Calculated properties

Compound  Symmetry  System  Method  Remark  ΔE_f [eV]
Zn2SeS  P3m1  neutral S-on-Se antisite (site 1 of 2), 32-atom supercell, referenced to the pure elements  r2SCAN+D3(BJ)-ATM  doubtful: it includes the strain energy of another functional's geometry  -0.37
Y2InCu  P4/mmm  neutral Cu vacancy, 32-atom supercell, referenced to the pure elements  r2SCAN+SOC  doubtful: it includes the strain energy of another functional's geometry  0.72
SnP3  R-3m  neutral P vacancy, 32-atom host supercell, Sn-rich regime  PBEsol  -  1.20
K2TaNbO6  P4/mmm  neutral O vacancy (next to 2 Nb), 30-atom supercell, referenced to the pure elements  PBE  doubtful: it includes the strain energy of another functional's geometry  5.35
TaSiC2  P3m1  neutral interstitial C, 36-atom supercell, referenced to the pure elements  PBE  -  2.13
ScCu2GaO4  P-3m1  neutral Ga vacancy, 32-atom supercell, referenced to the pure elements  r2SCAN+D3(BJ)-ATM  -  7.05
MgZn4O5  Cm  neutral O vacancy (site 2 of 5), 30-atom supercell, referenced to the pure elements  MACE-MPA-0 (machine-learned potential)  -  4.74
pyrite-type NiAs2  Pa-3  neutral Ni-on-As antisite, 24-atom host supercell, As-rich regime  r2SCAN  doubtful: it includes the strain energy of another functional's geometry  2.68
MgCdGa4O8  F-43m  neutral O vacancy (next to 1 Cd and 3 Ga), 28-atom cell, from the pure elements  PBE+D3(BJ)  doubtful: it includes the strain energy of another functional's geometry  3.92
AlB2-type MnB2  -  neutral B vacancy, 24-atom host supercell, B-rich regime  revTPSS  doubtful: it includes the strain energy of another functional's geometry  1.04
rutile ZnF2  P4_2/mnm  neutral O interstitial defect, 24-atom host supercell, Zn-rich regime  r2SCAN  doubtful: it includes the strain energy of another functional's geometry  3.00
ScGa3O6  R3  neutral Sc-on-Ga antisite (site 3 of 3), 40-atom supercell, referenced to the pure elements  PBE  -  -4.10
Si3C  Imm2  neutral C vacancy, 40-atom host supercell, Si-rich regime  SevenNet-0 (machine-learned potential)  doubtful: it relaxed to a cell whose proportions differ from the given one's by over 8%  1.17
Al6C3N2  R-3m  neutral N vacancy, 33-atom supercell, referenced to the pure elements  PBE  -  4.20
MgCd4ZnSe6  Pm  neutral H interstitial defect, 24-atom supercell, referenced to the pure elements  PBE+D3(BJ)  doubtful: it includes the strain energy of another functional's geometry  2.08
Hf3SSe5  Cm  neutral Hf vacancy (next to 1 S and 5 Se), 27-atom supercell, referenced to the pure elements  r2SCAN+D3(BJ)  -  8.25
SnSiGe2  Pmm2  neutral Si vacancy, 32-atom supercell, referenced to the pure elements  PET-OMAD-S (machine-learned potential)  -  1.38
Cu2InGaS4  I-4  neutral In vacancy, 32-atom supercell, referenced to the pure elements  MACE-MPA-0 (machine-learned potential)  -  2.42
Ge2Si  Pmn21  neutral Si-on-Ge antisite (next to 4 Ge), 24-atom cell, Ge-rich  r2SCAN  doubtful  -0.04
ZrNi4Zn  F-43m  neutral Zr vacancy, 24-atom cell, from the pure elements  PBEsol  -  4.18
PbSiGe2  R3m  neutral Ge vacancy (next to 3 Pb and 1 Si), 28-atom supercell, referenced to the pure elements  LDA  doubtful: it includes the strain energy of another functional's geometry  0.13
W4Ge3Si5  Amm2  neutral Si-on-W antisite (next to 2 Ge and 8 Si), 24-atom cell, from the pure elements  PET-OMat-S (machine-learned potential)  -  4.17
Si7Ge  Cm  neutral Si vacancy (site 5 of 7), 32-atom host supercell, Ge-rich regime  PET-OMat-S (machine-learned potential)  doubtful: the cell, or its vacuum, may be too small for this result  3.09
CuIn5Se8  F-43m  neutral In vacancy (4-fold site), 28-atom supercell, referenced to the pure elements  r2SCAN  -  3.43